* trigonal Hf3NbAl2C2 in P3m1, No. 156, (11-20) facet, 8.0-Å-thick slab: PBEsol specific surface energy 2.57 J m⁻²
* tetragonal PtNi8 in I4/mmm, No. 139, (101) facet, 12.8-Å-thick slab: PBEsol specific surface energy 2.53 J m⁻²
* tetragonal ordered Ba0.5Ca0.5Te2 in P4/nbm, No. 125, (100) facet, 13.8-Å-thick slab: r2SCAN specific surface energy 0.41 J m⁻²
* hexagonal Ag3Zn3Al in P6_3/m, No. 176, (0001) facet, 4.4-Å-thick slab: r2SCAN specific surface energy 0.88 J m⁻²
* orthorhombic Ba2IrO3 in Immm, No. 71, (100) facet, 7.7-Å-thick slab: r2SCAN specific surface energy 1.18 J m⁻²
* Y5PtZn4 in P4/mmm, (110) surface, 7.5 Å film: LDA (remark: doubtful: it includes the strain energy of another functional's geometry) specific surface energy 1.43 J m⁻²
* HfGeTe in P4/nmm, (100) surface, 7.7 Å film: HSE06 (remark: doubtful: it includes the strain energy of another functional's geometry) specific surface energy 1.22 J m⁻²
* monoclinic Ba3Sc2Bi4 in C2/m, No. 12, (010) facet, 4.9-Å-thick slab: PBEsol specific surface energy 0.62 J m⁻²
* TiTa2Si2 in P4/mbm, (100) surface, 6.6 Å film: optB88-vdW (remark: doubtful: it includes the strain energy of another functional's geometry) specific surface energy 2.91 J m⁻²
* rhombohedral CoCu5Sn6 in R-3, No. 148, (11-20) facet, 10.6-Å-thick slab: HSE06 (remark: doubtful: it includes the strain energy of another functional's geometry) specific surface energy 1.00 J m⁻²
* orthorhombic Mg5Sb in Cmmm, No. 65, (100) facet, 6.6-Å-thick slab: BEEF-vdW (remark: doubtful: it includes the strain energy of another functional's geometry) specific surface energy 0.66 J m⁻²
* SrNbIr in P4/nmm, (100) surface, 9.1 Å film: HSE06 (remark: doubtful: it includes the strain energy of another functional's geometry) specific surface energy 1.42 J m⁻²
* KNaTl2O2 in Cm, (010) surface, 7.1 Å film: r2SCAN specific surface energy 0.28 J m⁻²
* monoclinic Hf2Ta2C3 in C2/m, No. 12, (001) facet, 15.9-Å-thick slab: r2SCAN+SOC specific surface energy 2.52 J m⁻²
* Mg4In4Sn in I4/mmm, (001) surface, 4.4 Å film: r2SCAN specific surface energy 0.57 J m⁻²
* hexagonal Al3PAs2 in P6_3mc, No. 186, (10-10) facet, 3.4-Å-thick slab: PBEsol specific surface energy 0.65 J m⁻²
* In3AsSSe2 in Pmn21, (100) surface, 6.2 Å film: r2SCAN+D3(BJ)-ATM (remark: doubtful: it includes the strain energy of another functional's geometry) specific surface energy 0.56 J m⁻²
* tetragonal FeRh5Ga4 in P4/mmm, No. 123, (101) facet, 11.7-Å-thick slab: PBEsol specific surface energy 2.33 J m⁻²
* orthorhombic La2TaN3O in Immm, No. 71, (100) facet, 7.9-Å-thick slab: r2SCAN specific surface energy 1.25 J m⁻²
* InGaAl3P5 in Imm2, (100) surface, 5.9 Å film: optPBE-vdW (remark: doubtful: it includes the strain energy of another functional's geometry) specific surface energy 0.99 J m⁻²
* monoclinic Sr2In3Bi2 in C2/m, No. 12, (100) facet, 11.2-Å-thick slab: HSE06 (remark: doubtful: it includes the strain energy of another functional's geometry) specific surface energy 0.36 J m⁻²
* Au2Cu3In in P-62m, (10-10) surface, 17.0 Å film: HSE03 (remark: doubtful: it includes the strain energy of another functional's geometry) specific surface energy 0.98 J m⁻²
* tetragonal Nb5Ir4Pd in P4/mmm, No. 123, (110) facet, 4.0-Å-thick slab: SevenNet-0 (machine-learned potential) specific surface energy 1.64 J m⁻²
* hexagonal Co5Ge3 in P6_3/mcm, No. 193, (10-11) facet, 7.4-Å-thick slab: r2SCAN specific surface energy 1.51 J m⁻²
* hexagonal ZrO, (10-11) facet, 10.4-Å-thick slab: PBEsol specific surface energy 1.72 J m⁻²
* tetragonal CaRhPtGa2 in P4/nmm, No. 129, (100) facet, 8.5-Å-thick slab: r2SCAN specific surface energy 1.30 J m⁻²
* rhombohedral Sc2BiTe in R-3m, No. 166, (11-20) facet, 6.2-Å-thick slab: LDA specific surface energy 1.03 J m⁻²
* rhombohedral V3Cr2Al2 in R-3m, No. 166, (11-20) facet, 10.5-Å-thick slab: r2SCAN (remark: doubtful) specific surface energy 2.28 J m⁻²
* Mg2GeSiO6 in P21/c, (010) surface, 10.1 Å film: r2SCAN+rVV10 specific surface energy 1.79 J m⁻²
* tetragonal Li2O in P4_2/mnm, No. 136, (001) facet, 18.4-Å-thick slab: HSE06 specific surface energy 1.24 J m⁻²
* hexagonal Ti4SnPN2 in P-6m2, No. 187, (11-20) facet, 6.2-Å-thick slab: PET-OMat-S (machine-learned potential) specific surface energy 1.71 J m⁻²
* tetragonal KHBr2 in I4/mcm, No. 140, (100) facet, 7.3-Å-thick slab: r2SCAN specific surface energy 0.10 J m⁻²